compound & functional & remark & result \\
\hline
melt-quenched amorphous Al-Y-O (cation ratio Al:Y = 80:20) & r2SCAN+rVV10 & a learned potential made the glass; this method failed its lab check; its conductivities tend to be low & Allen-Feldman thermal conductivity at 600 K 1.48 W/mK \\
melt-quenched amorphous hafnium silicon lanthanum oxide (Si/(Hf+Si+La) = 0.26, La/(Hf+Si+La) = 0.25) & r2SCAN+rVV10 & a learned potential made the glass; this method failed its lab check; its conductivities tend to be low & Allen-Feldman thermal conductivity at 100 K 0.354 W/mK; Allen-Feldman thermal conductivity at 150 K 0.474 W/mK; Allen-Feldman thermal conductivity at 200 K 0.561 W/mK; Allen-Feldman thermal conductivity at 250 K 0.624 W/mK; Allen-Feldman thermal conductivity at 400 K 0.727 W/mK; Allen-Feldman thermal conductivity at 500 K 0.760 W/mK \\
melt-quenched amorphous zirconium tantalum silicon niobium oxide (Ta/(Zr+Ta+Si+Nb) = 0.27, Si/(Zr+Ta+Si+Nb) = 0.1, Nb/(Zr+Ta+Si+Nb) = 0.06) & r2SCAN+rVV10 & a learned potential made the glass; this method failed its lab check; its conductivities tend to be low & Allen-Feldman thermal conductivity at 100 K 0.407 W/mK; Allen-Feldman thermal conductivity at 150 K 0.569 W/mK; Allen-Feldman thermal conductivity at 200 K 0.687 W/mK; Allen-Feldman thermal conductivity at 250 K 0.772 W/mK; Allen-Feldman thermal conductivity at 400 K 0.914 W/mK; Allen-Feldman thermal conductivity at 500 K 0.959 W/mK \\
amorphous Si50K30P15Na5 oxide & r2SCAN+rVV10 & a learned potential made the glass; this method failed its lab check; its conductivities tend to be low & Allen-Feldman thermal conductivity at 100 K 0.322 W/mK; Allen-Feldman thermal conductivity at 150 K 0.404 W/mK; Allen-Feldman thermal conductivity at 200 K 0.459 W/mK; Allen-Feldman thermal conductivity at 250 K 0.499 W/mK; Allen-Feldman thermal conductivity at 400 K 0.574 W/mK; Allen-Feldman thermal conductivity at 500 K 0.602 W/mK \\
melt-quenched amorphous hafnium niobium oxide (Hf$_{0.94}$Nb$_{0.06}$O$_{2.03}$) & r2SCAN+rVV10 & a learned potential made the glass; this method failed its lab check; its conductivities tend to be low & Allen-Feldman thermal conductivity at 100 K 0.422 W/mK; Allen-Feldman thermal conductivity at 150 K 0.588 W/mK; Allen-Feldman thermal conductivity at 200 K 0.717 W/mK; Allen-Feldman thermal conductivity at 250 K 0.811 W/mK; Allen-Feldman thermal conductivity at 400 K 0.965 W/mK; Allen-Feldman thermal conductivity at 500 K 1.01 W/mK \\
amorphous Ge32Sb15Se28Te25 & r2SCAN+rVV10 & a learned potential made the glass; this method failed its lab check; its conductivities tend to be low & Allen-Feldman thermal conductivity at 600 K 0.165 W/mK \\
melt-quenched amorphous Se-Ge-As (38 at.% Ge and 21 at.% As, balance Se) & r2SCAN+rVV10 & a learned potential made the glass; this method failed its lab check; its conductivities tend to be low & Allen-Feldman thermal conductivity at 600 K 0.190 W/mK \\
melt-quenched amorphous C-B (35 at.% B, balance C, mass density 2.583 g cm⁻³) & r2SCAN+rVV10 & a learned potential made the glass; this method failed its lab check; its conductivities tend to be low & Allen-Feldman thermal conductivity at 100 K 0.469 W/mK; Allen-Feldman thermal conductivity at 150 K 0.880 W/mK; Allen-Feldman thermal conductivity at 200 K 1.29 W/mK; Allen-Feldman thermal conductivity at 250 K 1.65 W/mK; Allen-Feldman thermal conductivity at 400 K 2.38 W/mK; Allen-Feldman thermal conductivity at 500 K 2.66 W/mK \\
melt-quenched amorphous Ga$_{2}$ZnO$_{4}$ & r2SCAN+rVV10 & a learned potential made the glass; this method failed its lab check; its conductivities tend to be low & Allen-Feldman thermal conductivity at 100 K 0.480 W/mK; Allen-Feldman thermal conductivity at 150 K 0.625 W/mK; Allen-Feldman thermal conductivity at 200 K 0.719 W/mK; Allen-Feldman thermal conductivity at 250 K 0.783 W/mK; Allen-Feldman thermal conductivity at 400 K 0.883 W/mK; Allen-Feldman thermal conductivity at 500 K 0.913 W/mK \\
melt-quenched amorphous aluminum silicon zirconium oxide (Si/(Al+Si+Zr) = 0.16, Zr/(Al+Si+Zr) = 0.11) & r2SCAN+rVV10 & a learned potential made the glass; this method failed its lab check; its conductivities tend to be low & Allen-Feldman thermal conductivity at 600 K 1.44 W/mK \\
melt-quenched amorphous hafnium tantalum yttrium silicon oxide (Ta/(Hf+Ta+Y+Si) = 0.19, Y/(Hf+Ta+Y+Si) = 0.12, Si/(Hf+Ta+Y+Si) = 0.06) & r2SCAN+rVV10 & a learned potential made the glass; this method failed its lab check; its conductivities tend to be low & Allen-Feldman thermal conductivity at 100 K 0.395 W/mK; Allen-Feldman thermal conductivity at 150 K 0.540 W/mK; Allen-Feldman thermal conductivity at 200 K 0.649 W/mK; Allen-Feldman thermal conductivity at 250 K 0.729 W/mK; Allen-Feldman thermal conductivity at 400 K 0.861 W/mK; Allen-Feldman thermal conductivity at 500 K 0.902 W/mK \\
melt-quenched amorphous silicon boron oxide (Si$_{0.91}$B$_{0.09}$O$_{1.955}$) & r2SCAN+rVV10 & a learned potential made the glass; the cells have voids; this method failed its lab check; its conductivities tend to be low & Allen-Feldman thermal conductivity at 100 K 0.455 W/mK; Allen-Feldman thermal conductivity at 150 K 0.634 W/mK; Allen-Feldman thermal conductivity at 200 K 0.760 W/mK; Allen-Feldman thermal conductivity at 250 K 0.851 W/mK; Allen-Feldman thermal conductivity at 400 K 1.02 W/mK; Allen-Feldman thermal conductivity at 500 K 1.07 W/mK \\
amorphous Si36Al35Ti22P7 oxide & r2SCAN+rVV10 & a learned potential made the glass; this method failed its lab check; its conductivities tend to be low & Allen-Feldman thermal conductivity at 100 K 0.457 W/mK; Allen-Feldman thermal conductivity at 150 K 0.645 W/mK; Allen-Feldman thermal conductivity at 200 K 0.778 W/mK; Allen-Feldman thermal conductivity at 250 K 0.874 W/mK; Allen-Feldman thermal conductivity at 400 K 1.04 W/mK; Allen-Feldman thermal conductivity at 500 K 1.10 W/mK \\
melt-quenched amorphous S-Ge-Sn (35 at.% Ge and 12 at.% Sn, balance S) & r2SCAN+rVV10 & a learned potential made the glass; this method failed its lab check; its conductivities tend to be low & Allen-Feldman thermal conductivity at 600 K 0.235 W/mK \\
melt-quenched amorphous zirconium strontium oxide (Zr$_{0.81}$Sr$_{0.19}$O$_{1.81}$) & r2SCAN+rVV10 & a learned potential made the glass; this method failed its lab check; its conductivities tend to be low & Allen-Feldman thermal conductivity at 100 K 0.454 W/mK; Allen-Feldman thermal conductivity at 150 K 0.630 W/mK; Allen-Feldman thermal conductivity at 200 K 0.753 W/mK; Allen-Feldman thermal conductivity at 250 K 0.838 W/mK; Allen-Feldman thermal conductivity at 400 K 0.968 W/mK; Allen-Feldman thermal conductivity at 500 K 1.01 W/mK \\
melt-quenched amorphous hafnium yttrium silicon oxide (Y/(Hf+Y+Si) = 0.34, Si/(Hf+Y+Si) = 0.06) & r2SCAN+rVV10 & a learned potential made the glass; this method failed its lab check; its conductivities tend to be low & Allen-Feldman thermal conductivity at 100 K 0.421 W/mK; Allen-Feldman thermal conductivity at 150 K 0.580 W/mK; Allen-Feldman thermal conductivity at 200 K 0.695 W/mK; Allen-Feldman thermal conductivity at 250 K 0.776 W/mK; Allen-Feldman thermal conductivity at 400 K 0.903 W/mK; Allen-Feldman thermal conductivity at 500 K 0.941 W/mK \\
amorphous In70Hf30 oxide & r2SCAN+rVV10 & a learned potential made the glass; this method failed its lab check; its conductivities tend to be low & Allen-Feldman thermal conductivity at 100 K 0.435 W/mK; Allen-Feldman thermal conductivity at 150 K 0.578 W/mK; Allen-Feldman thermal conductivity at 200 K 0.679 W/mK; Allen-Feldman thermal conductivity at 250 K 0.750 W/mK; Allen-Feldman thermal conductivity at 400 K 0.858 W/mK; Allen-Feldman thermal conductivity at 500 K 0.890 W/mK \\
melt-quenched amorphous Se-As-Si-Te (19 at.% As, 18 at.% Si and 18 at.% Te, balance Se) & r2SCAN+rVV10 & a learned potential made the glass; this method failed its lab check; its conductivities tend to be low & Allen-Feldman thermal conductivity at 600 K 0.138 W/mK \\
amorphous Sn36Zr26Mg20Ga18 oxide & r2SCAN+rVV10 & a learned potential made the glass; this method failed its lab check; its conductivities tend to be low & Allen-Feldman thermal conductivity at 100 K 0.456 W/mK; Allen-Feldman thermal conductivity at 150 K 0.632 W/mK; Allen-Feldman thermal conductivity at 200 K 0.756 W/mK; Allen-Feldman thermal conductivity at 250 K 0.843 W/mK; Allen-Feldman thermal conductivity at 400 K 0.980 W/mK; Allen-Feldman thermal conductivity at 500 K 1.02 W/mK \\
melt-quenched amorphous Se-S-As (30 at.% S and 27 at.% As, balance Se) & r2SCAN+rVV10 & a learned potential made the glass; this method failed its lab check; its conductivities tend to be low & Allen-Feldman thermal conductivity at 100 K 0.133 W/mK; Allen-Feldman thermal conductivity at 150 K 0.140 W/mK; Allen-Feldman thermal conductivity at 200 K 0.143 W/mK; Allen-Feldman thermal conductivity at 250 K 0.144 W/mK; Allen-Feldman thermal conductivity at 400 K 0.146 W/mK; Allen-Feldman thermal conductivity at 500 K 0.147 W/mK \\
melt-quenched amorphous tin germanium indium oxide (Ge/(Sn+Ge+In) = 0.3, In/(Sn+Ge+In) = 0.18) & r2SCAN+rVV10 & a learned potential made the glass; this method failed its lab check; its conductivities tend to be low & Allen-Feldman thermal conductivity at 600 K 0.870 W/mK \\
melt-quenched amorphous Se-As (29 at.% As, balance Se) & r2SCAN+rVV10 & a learned potential made the glass; this method failed its lab check; its conductivities tend to be low & Allen-Feldman thermal conductivity at 100 K 0.131 W/mK; Allen-Feldman thermal conductivity at 150 K 0.138 W/mK; Allen-Feldman thermal conductivity at 200 K 0.142 W/mK; Allen-Feldman thermal conductivity at 250 K 0.143 W/mK; Allen-Feldman thermal conductivity at 400 K 0.145 W/mK; Allen-Feldman thermal conductivity at 500 K 0.146 W/mK \\
melt-quenched amorphous Se-Sb-Te-As (20 at.% Sb, 17 at.% Te and 10 at.% As, balance Se) & r2SCAN+rVV10 & a learned potential made the glass; this method failed its lab check; its conductivities tend to be low & Allen-Feldman thermal conductivity at 600 K 0.154 W/mK \\
melt-quenched amorphous aluminum hafnium scandium tantalum oxide (Hf/(Al+Hf+Sc+Ta) = 0.32, Sc/(Al+Hf+Sc+Ta) = 0.16, Ta/(Al+Hf+Sc+Ta) = 0.14) & r2SCAN+rVV10 & a learned potential made the glass; this method failed its lab check; its conductivities tend to be low & Allen-Feldman thermal conductivity at 100 K 0.398 W/mK; Allen-Feldman thermal conductivity at 150 K 0.580 W/mK; Allen-Feldman thermal conductivity at 200 K 0.722 W/mK; Allen-Feldman thermal conductivity at 250 K 0.827 W/mK; Allen-Feldman thermal conductivity at 400 K 1.00 W/mK; Allen-Feldman thermal conductivity at 500 K 1.06 W/mK \\